Calculated properties

Within r²SCAN+rVV10, TaCuCs$_{2}$Se$_{4}$ in Fddd, orthorhombic is found to have a magnetic moment of 0.00 μ_B/atom. Within r²SCAN+rVV10, baddeleyite-type titanium dioxide in P2$_{1}$/c, monoclinic is found to have a calculated band gap of 2.65 eV. Experiment gives TiO2 (phase not stated) a band gap of 3.2 eV (bulk).